When TaFeAs (No. 216) (temperature: 300) is calculated with r2SCAN meta-GGA, the lattice thermal conductivity in its best direction at 300 K by the Boltzmann equation in r2SCAN is 27.62 W/(m K), the lattice thermal conductivity in its worst direction at 300 K by the Boltzmann equation in r2SCAN is 27.62 W/(m K), the ratio of the best direction's lattice thermal conductivity to the worst's at 300 K by the Boltzmann equation in r2SCAN is 1.00, the mean lattice thermal conductivity with one isotope of each element at 300 K by the Boltzmann equation in r2SCAN is 27.66 W/(m K), the mean width of the phonons, as a share of their frequency, at 300 K by the Boltzmann equation in r2SCAN is 0.5 % and the share of the lattice thermal conductivity that is tunnelling between modes at 300 K by the Boltzmann equation in r2SCAN is 0.0 %.
When BaNiO2 (No. 63) (temperature: 300) is calculated with r2SCAN+rVV10, the lattice thermal conductivity in its best direction at 300 K by the Boltzmann equation in r2SCAN is 13.11 W/(m K), the lattice thermal conductivity in r2SCAN with dispersion forces at 300 K in the worst direction is 3.55 W/(m K), the ratio of the lattice thermal conductivity in r2SCAN with dispersion forces at 300 K in the best direction to that in the worst is 3.7, the mean lattice thermal conductivity with one isotope of each element at 300 K by the Boltzmann equation in r2SCAN is 7.22 W/(m K), the mean width of the phonons, as a share of their frequency, at 300 K by the Boltzmann equation in r2SCAN is 1.7 % and the free path beyond which half of the heat is carried at 300 K by the Boltzmann equation in r2SCAN is 11.2 nm.
We ran r2SCAN meta-GGA on K4ZnBeO4 (No. 23) (temperature: 300) and found that its lattice thermal conductivity in its best direction at 300 K by the Boltzmann equation in r2SCAN is 2.25 W/(m K), its lattice thermal conductivity in its worst direction at 300 K by the Boltzmann equation in r2SCAN is 1.12 W/(m K), its ratio of the best direction's lattice thermal conductivity to the worst's at 300 K by the Boltzmann equation in r2SCAN is 2.01, its mean lattice thermal conductivity with one isotope of each element at 300 K by the Boltzmann equation in r2SCAN is 1.74 W/(m K), its mean width of the phonons, as a share of their frequency, at 300 K by the Boltzmann equation in r2SCAN is 4.7 % and its free path beyond which half of the heat is carried at 300 K by the Boltzmann equation in r2SCAN is 7.3 nm.
When NbBO4 (No. 88) (temperature: 300, grain: 20) is calculated with r2SCAN meta-GGA, the lattice thermal conductivity in its best direction at 300 K by the Boltzmann equation in r2SCAN is 24.19 W/(m K), the mean lattice thermal conductivity with one isotope of each element at 300 K by the Boltzmann equation in r2SCAN is 19.72 W/(m K), the share of the heat-carrying phonons' scattering that is by four-phonon collisions at 300 K by the Boltzmann equation in r2SCAN is 2 % and the free path beyond which half of the heat is carried at 300 K by the Boltzmann equation in r2SCAN is 44.1 nm.
We ran r2SCAN meta-GGA on BaLa2ZnO5 (I4/mcm) (temperature: 300, grain: 20) and found that its lattice thermal conductivity in its best direction at 300 K by the Boltzmann equation in r2SCAN is 2.83 W/(m K), its mean lattice thermal conductivity with one isotope of each element at 300 K by the Boltzmann equation in r2SCAN is 2.57 W/(m K), its share of the heat-carrying phonons' scattering that is by four-phonon collisions at 300 K by the Boltzmann equation in r2SCAN is 10 % and its free path beyond which half of the heat is carried at 300 K by the Boltzmann equation in r2SCAN is 16.4 nm.
We ran r2SCAN meta-GGA on SrMg2Al2N4 (No. 83) (temperature: 300) and found that its lattice thermal conductivity in its best direction at 300 K by the Boltzmann equation in r2SCAN is 15.51 W/(m K), its mean lattice thermal conductivity with one isotope of each element at 300 K by the Boltzmann equation in r2SCAN is 9.44 W/(m K), its share of the heat-carrying phonons' scattering that is by four-phonon collisions at 300 K by the Boltzmann equation in r2SCAN is 8 % and its free path beyond which half of the heat is carried at 300 K by the Boltzmann equation in r2SCAN is 12.3 nm.
We ran r2SCAN meta-GGA on Ti3Fe4Ru2Si3 (I4/mmm) (temperature: 300) and found that its lattice thermal conductivity in its best direction at 300 K by the Boltzmann equation in r2SCAN is 36.47 W/(m K), its lattice thermal conductivity in r2SCAN at 300 K in the worst direction is 22.39 W/(m K), its ratio of the lattice thermal conductivity in r2SCAN at 300 K in the best direction to that in the worst is 1.6, its mean lattice thermal conductivity with one isotope of each element at 300 K by the Boltzmann equation in r2SCAN is 36.94 W/(m K), its mean width of the phonons, as a share of their frequency, at 300 K by the Boltzmann equation in r2SCAN is 0.2 % and its share of the lattice thermal conductivity that is tunnelling between modes at 300 K by the Boltzmann equation in r2SCAN is 1 %.
We ran r2SCAN meta-GGA on rhombohedral SmOF (temperature: 300) and found that its lattice thermal conductivity in its best direction at 300 K by the Boltzmann equation in r2SCAN is 8.60 W/(m K), its mean lattice thermal conductivity with one isotope of each element at 300 K by the Boltzmann equation in r2SCAN is 7.70 W/(m K), its share of the heat-carrying phonons' scattering that is by four-phonon collisions at 300 K by the Boltzmann equation in r2SCAN is 5 % and its free path beyond which half of the heat is carried at 300 K by the Boltzmann equation in r2SCAN is 27.2 nm.
We ran r2SCAN meta-GGA on Cs2ThO3 (C2/m) (temperature: 300) and found that its lattice thermal conductivity in its best direction at 300 K by the Boltzmann equation in r2SCAN is 1.34 W/(m K), its lattice thermal conductivity in its worst direction at 300 K by the Boltzmann equation in r2SCAN is 0.71 W/(m K), its ratio of the best direction's lattice thermal conductivity to the worst's at 300 K by the Boltzmann equation in r2SCAN is 1.88, its mean lattice thermal conductivity with one isotope of each element at 300 K by the Boltzmann equation in r2SCAN is 1.04 W/(m K), its mean width of the phonons, as a share of their frequency, at 300 K by the Boltzmann equation in r2SCAN is 6.0 % and its share of the lattice thermal conductivity that is tunnelling between modes at 300 K by the Boltzmann equation in r2SCAN is 28 %.
When Rb2Ge2Se5 (C2/c) (temperature: 300) is calculated with r2SCAN+rVV10, the lattice thermal conductivity in its best direction at 300 K by the Boltzmann equation in r2SCAN is 0.32 W/(m K), the mean lattice thermal conductivity with one isotope of each element at 300 K by the Boltzmann equation in r2SCAN is 0.26 W/(m K), the share of the heat-carrying phonons' scattering that is by four-phonon collisions at 300 K by the Boltzmann equation in r2SCAN is 23 %, the free path beyond which half of the heat is carried at 300 K by the Boltzmann equation in r2SCAN is 4.7 nm, the lattice thermal conductivity along a at 300 K by the Boltzmann equation in r2SCAN is 0.28 W/(m K) and the lattice thermal conductivity along b at 300 K by the Boltzmann equation in r2SCAN is 0.24 W/(m K).
When SrNiCo2O6 (No. 12) (temperature: 300) is calculated with r2SCAN+U, the lattice thermal conductivity in its best direction at 300 K by the Boltzmann equation in r2SCAN is 49.53 W/(m K), the lattice thermal conductivity in r2SCAN at 300 K in the worst direction is 7.23 W/(m K), the ratio of the lattice thermal conductivity in r2SCAN at 300 K in the best direction to that in the worst is 6.9, the mean lattice thermal conductivity with one isotope of each element at 300 K by the Boltzmann equation in r2SCAN is 33.51 W/(m K), the mean width of the phonons, as a share of their frequency, at 300 K by the Boltzmann equation in r2SCAN is 0.5 % and the free path beyond which half of the heat is carried at 300 K by the Boltzmann equation in r2SCAN is 36.7 nm.
When Cs2NbSbO6 (No. 11) (temperature: 300) is calculated with r2SCAN meta-GGA, the lattice thermal conductivity in its best direction at 300 K by the Boltzmann equation in r2SCAN is 2.02 W/(m K), the lattice thermal conductivity in its worst direction at 300 K by the Boltzmann equation in r2SCAN is 0.54 W/(m K), the ratio of the best direction's lattice thermal conductivity to the worst's at 300 K by the Boltzmann equation in r2SCAN is 3.72, the mean lattice thermal conductivity with one isotope of each element at 300 K by the Boltzmann equation in r2SCAN is 1.13 W/(m K), the mean width of the phonons, as a share of their frequency, at 300 K by the Boltzmann equation in r2SCAN is 3.6 % and the share of the lattice thermal conductivity that is tunnelling between modes at 300 K by the Boltzmann equation in r2SCAN is 19 %.
We ran r2SCAN meta-GGA on OsAsP (No. 10) and found that its lattice thermal conductivity in its best direction at 300 K by the Boltzmann equation in r2SCAN is 32.37 W/(m K), its free path beyond which half of the heat is carried at 300 K by the Boltzmann equation in r2SCAN is 112.4 nm, its mean lattice thermal conductivity with one isotope of each element at 300 K by the Boltzmann equation in r2SCAN is 28.69 W/(m K) and its share of the heat-carrying phonons' scattering that is by four-phonon collisions at 300 K by the Boltzmann equation in r2SCAN is 2 %.
When YZnPO (R-3m) is calculated with r2SCAN meta-GGA, the lattice thermal conductivity in its best direction at 300 K by the Boltzmann equation in r2SCAN is 9.86 W/(m K), the free path beyond which half of the heat is carried at 300 K by the Boltzmann equation in r2SCAN is 68.8 nm, the mean lattice thermal conductivity with one isotope of each element at 300 K by the Boltzmann equation in r2SCAN is 8.75 W/(m K) and the share of the heat-carrying phonons' scattering that is by four-phonon collisions at 300 K by the Boltzmann equation in r2SCAN is 7 %.
When Rb2WO4 (No. 227) (temperature: 300) is calculated with r2SCAN meta-GGA, the lattice thermal conductivity in its best direction at 300 K by the Boltzmann equation in r2SCAN is 1.00 W/(m K), the mean lattice thermal conductivity with one isotope of each element at 300 K by the Boltzmann equation in r2SCAN is 1.01 W/(m K), the share of the heat-carrying phonons' scattering that is by four-phonon collisions at 300 K by the Boltzmann equation in r2SCAN is 25 % and the free path beyond which half of the heat is carried at 300 K by the Boltzmann equation in r2SCAN is 4.4 nm.
We ran r2SCAN+U on CdNiF6 (No. 149) (temperature: 300) and found that its lattice thermal conductivity in its best direction at 300 K by the Boltzmann equation in r2SCAN is 3.52 W/(m K), its lattice thermal conductivity in r2SCAN at 300 K in the worst direction is 1.85 W/(m K), its ratio of the lattice thermal conductivity in r2SCAN at 300 K in the best direction to that in the worst is 1.9, its mean lattice thermal conductivity with one isotope of each element at 300 K by the Boltzmann equation in r2SCAN is 2.41 W/(m K), its mean width of the phonons, as a share of their frequency, at 300 K by the Boltzmann equation in r2SCAN is 5.3 % and its share of the lattice thermal conductivity that is tunnelling between modes at 300 K by the Boltzmann equation in r2SCAN is 13 %.
When Na3LaOBr4 (No. 129) (temperature: 300) is calculated with r2SCAN meta-GGA, the lattice thermal conductivity in its best direction at 300 K by the Boltzmann equation in r2SCAN is 2.56 W/(m K), the mean lattice thermal conductivity with one isotope of each element at 300 K by the Boltzmann equation in r2SCAN is 1.95 W/(m K), the share of the heat-carrying phonons' scattering that is by four-phonon collisions at 300 K by the Boltzmann equation in r2SCAN is 16 % and the free path beyond which half of the heat is carried at 300 K by the Boltzmann equation in r2SCAN is 9.4 nm.
We ran r2SCAN+rVV10 on Ca2Yb2Sb2Te (No. 19) (temperature: 300) and found that its lattice thermal conductivity in its best direction at 300 K by the Boltzmann equation in r2SCAN is 1.30 W/(m K), its mean lattice thermal conductivity with one isotope of each element at 300 K by the Boltzmann equation in r2SCAN is 1.32 W/(m K), its share of the heat-carrying phonons' scattering that is by four-phonon collisions at 300 K by the Boltzmann equation in r2SCAN is 5 %, its free path beyond which half of the heat is carried at 300 K by the Boltzmann equation in r2SCAN is 29.7 nm, its lattice thermal conductivity along a at 300 K by the Boltzmann equation in r2SCAN is 1.30 W/(m K) and its lattice thermal conductivity along b at 300 K by the Boltzmann equation in r2SCAN is 1.30 W/(m K).
We ran r2SCAN+rVV10 on ordered Rb0.5K0.5Te (No. 194) (temperature: 300) and found that its lattice thermal conductivity in its best direction at 300 K by the Boltzmann equation in r2SCAN is 0.60 W/(m K), its lattice thermal conductivity in its worst direction at 300 K by the Boltzmann equation in r2SCAN is 0.51 W/(m K), its ratio of the best direction's lattice thermal conductivity to the worst's at 300 K by the Boltzmann equation in r2SCAN is 1.19, its mean lattice thermal conductivity with one isotope of each element at 300 K by the Boltzmann equation in r2SCAN is 0.57 W/(m K), its mean width of the phonons, as a share of their frequency, at 300 K by the Boltzmann equation in r2SCAN is 7.7 % and its share of the lattice thermal conductivity that is tunnelling between modes at 300 K by the Boltzmann equation in r2SCAN is 14 %.
When NdTaO4 (P21/c) (temperature: 300) is calculated with r2SCAN meta-GGA, the lattice thermal conductivity in its best direction at 300 K by the Boltzmann equation in r2SCAN is 3.96 W/(m K), the mean lattice thermal conductivity with one isotope of each element at 300 K by the Boltzmann equation in r2SCAN is 3.06 W/(m K), the share of the heat-carrying phonons' scattering that is by four-phonon collisions at 300 K by the Boltzmann equation in r2SCAN is 11 % and the free path beyond which half of the heat is carried at 300 K by the Boltzmann equation in r2SCAN is 9.7 nm.
We ran r2SCAN meta-GGA on anatase TiO2 (I41/amd) (temperature: 300) and found that its lattice thermal conductivity in its best direction at 300 K by the Boltzmann equation in r2SCAN is 11.99 W/(m K), its lattice thermal conductivity in its worst direction at 300 K by the Boltzmann equation in r2SCAN is 7.26 W/(m K), its ratio of the best direction's lattice thermal conductivity to the worst's at 300 K by the Boltzmann equation in r2SCAN is 1.65, its mean lattice thermal conductivity with one isotope of each element at 300 K by the Boltzmann equation in r2SCAN is 10.44 W/(m K), its mean width of the phonons, as a share of their frequency, at 300 K by the Boltzmann equation in r2SCAN is 3.8 % and its share of the lattice thermal conductivity that is tunnelling between modes at 300 K by the Boltzmann equation in r2SCAN is 6 %.
We ran r2SCAN meta-GGA on ZnIn2SnN4 (I-42m) (temperature: 300) and found that its lattice thermal conductivity in its best direction at 300 K by the Boltzmann equation in r2SCAN is 50.27 W/(m K), its mean lattice thermal conductivity with one isotope of each element at 300 K by the Boltzmann equation in r2SCAN is 53.27 W/(m K), its share of the heat-carrying phonons' scattering that is by four-phonon collisions at 300 K by the Boltzmann equation in r2SCAN is 6 % and its free path beyond which half of the heat is carried at 300 K by the Boltzmann equation in r2SCAN is 181.2 nm.
When BaZrTe3 (No. 62) (temperature: 300) is calculated with r2SCAN meta-GGA, the lattice thermal conductivity in its best direction at 300 K by the Boltzmann equation in r2SCAN is 1.18 W/(m K), the lattice thermal conductivity in its worst direction at 300 K by the Boltzmann equation in r2SCAN is 0.87 W/(m K), the ratio of the best direction's lattice thermal conductivity to the worst's at 300 K by the Boltzmann equation in r2SCAN is 1.36, the mean lattice thermal conductivity with one isotope of each element at 300 K by the Boltzmann equation in r2SCAN is 1.05 W/(m K), the mean width of the phonons, as a share of their frequency, in r2SCAN at 300 K is 4.7 % and the share of the lattice thermal conductivity that is tunnelling between modes in r2SCAN at 300 K is 30 %.
We ran r2SCAN meta-GGA on LuPaO4 (No. 123) (temperature: 300) and found that its lattice thermal conductivity in its best direction at 300 K by the Boltzmann equation in r2SCAN is 10.91 W/(m K), its lattice thermal conductivity in its worst direction at 300 K by the Boltzmann equation in r2SCAN is 9.29 W/(m K), its ratio of the best direction's lattice thermal conductivity to the worst's at 300 K by the Boltzmann equation in r2SCAN is 1.17, its mean lattice thermal conductivity with one isotope of each element at 300 K by the Boltzmann equation in r2SCAN is 10.38 W/(m K), its mean width of the phonons, as a share of their frequency, at 300 K by the Boltzmann equation in r2SCAN is 2.8 % and its share of the lattice thermal conductivity that is tunnelling between modes at 300 K by the Boltzmann equation in r2SCAN is 5 %.